Simulation summary

In5Ga3As5Sb3 (Cm), neutral As-on-Sb antisite (site 1 of 3), 48-atom cell, from the pure elements by DFT-r2SCAN → formation energy -0.58 eV
Y3Co2Sn3 (C2/m), (010) surface, 6.5 Å film by DFT-r2SCAN → density of states within about 0.2 eV of the Fermi level 0.908 states/eV per atom
Co2 Mn1 Ta1 (Fm-3m, #225) by DFT-HSE06 → net magnetic moment 1.50 μB per atom
Al4 In1 P5(100) slab (I-4, #82), 13.1 Å film by DFT-r2SCAN → surface energy 1.73 J/m²
Pb1 S1 Se1 Sn1(010) slab (P2_1/m, #11), 4.2 Å film by TM (remark: doubtful: it includes the strain energy of another functional's geometry) → surface energy 0.25 J/m²
Te4 V5 (I4/m, #87) by DFT-r2SCAN (remark: doubtful) → formation energy -0.49 eV per atom
Sc3SiC (Pm-3m) by GAM → density of states within about 0.4 eV of the Fermi level 0.420 states/eV per atom
Al1 Si1 Y1(10-10) slab (P-62m, #189), 6.0 Å film by DFT-HSE06 → computed band gap 0.00 eV
Al1 V15 (Pm-3m, #221), neutral vanadium-site vacancy (v(V)) (site 1 of 4), 32-atom cell, Al-rich by DFT (LDA) (remark: doubtful: it includes the strain energy of another functional's geometry) → formation energy 3.01 eV
Al5 As1 P4 (Cm, #8), neutral P-site vacancy (VP) (site 3 of 4), 50-atom cell by DFT-HSE06 → mean outward shift of the defect site's first shell of neighbours -0.166 Å, largest shift of a host atom 0.468 Å
PdNiSb (F-43m), (110) surface, 10.4 Å film by DFT-r2SCAN → work function 4.72 eV
B2 Ni7 Sc3 (C2/m, #12), neutral N interstitial defect (N(i)), 36-atom cell, from the pure elements by DFT-HSE06 (remark: doubtful: it includes the strain energy of another functional's geometry) → formation energy -0.30 eV
Al1 Ge2 Sb1 (I-42d, #122) by DFT-HSE06 → mean electron effective mass 0.15 electron masses
Ru5 Sc4 Zr1(110) slab (P4/mmm, #123), 4.5 Å film by DFT-PBEsol → work function 3.93 eV
Ba1 Bi1 Cu1 Se3(010) slab (P2_1/m, #11), 4.2 Å film by DFT-HSE06 → mean distance to the nearest neighbour 2.594 Å, distance between the film's outermost nuclei 2.418 Å, shortest distance between two atoms 2.392 Å
Ga1 In3 Se4 (R3m, #160), Cd replacing In (CdIn) (site 2 of 3), 1 in 12 by HSE06+D3(BJ) → computed widest gap near the Fermi level 0.764 eV, computed gap between filled and empty levels 0.000 eV
Ge1 Hg1 Rb2 Se4 (I-42m, #121) by DFT-PBEsol → formation energy -0.69 eV per atom
F5 H2 K2 O1 V1 (C2/c, #15), Pb replacing vanadium (Pb(V)), 1 in 4 by DFT-HSE06 → substitution energy 5.54 eV
Se(111) slab (Pm-3m, #221), 9.7 Å film by vdW-DF3-opt1 (remark: doubtful) → density of states within about 0.2 eV of the Fermi level 0.559 states/eV per atom
Al1 C2 Ta1 (P3m1, #156), Ge replacing Al (GeAl), 1 in 9 by OFR2 → density of states within about 0.4 eV of the Fermi level 0.203 states/eV per atom
Ge1 Sc1(001) slab (Pnma, #62), 5.4 Å film by DFT-r2SCAN → density of states within about 0.2 eV of the Fermi level 0.875 states/eV per atom
Zn8S7Se (P-4m2) by M05-2X → computed widest gap near the Fermi level 5.401 eV, computed gap between filled and empty levels 5.401 eV
Cr1 Ta12(10-11) slab (R-3m, #166), 4.6 Å film by r2SCAN+SOC (remark: doubtful: it includes the strain energy of another functional's geometry) → surface energy 2.61 J/m²
Y3MoO6 (R-3) by r2SCAN+D3(BJ)-ATM → largest spin moment on one atom 1.980 μB